DFT results

NaGdHgF6 in P3
functional: DFT (r2SCAN)
ΔE_f: -3.18 eV per atom

Li2MgMn3N3 in P21/m
functional: DFT (r2SCAN)
density: 4.19 g/cm^3
formation energy with respect to competing phases: 102 meV/atom
E_coh per atom: 3.73 eV per atom